DFT-PBEsol predicts that Hf<sub>2</sub>FeCo<sub>4</sub>Ni<sub>2</sub> [No. 5] has a formation energy per atom of -0.33 eV/atom.
DFT (r2SCAN) predicts that Ga<sub>4</sub>BNP<sub>4</sub> [No. 8] (remark: doubtful: it includes the strain energy of another functional's geometry) has a formation energy per atom of -0.36 eV/atom.